Simulation summary

Q: What does r2SCAN give for Ti6Al2O [P-3m1]?
A: The mean Bader charge (Ti) is 0.66 e, the mean Bader charge (Al) is -1.24 e and the mean Bader charge (O) is -1.48 e.

Task: estimate the r²SCAN+rVV10 result for K2Sn2Se5 [C2/c].
Answer: mean Bader charge (K) 0.82 e, mean Bader charge (Sn) 1.29 e and mean Bader charge (Se) -0.85 e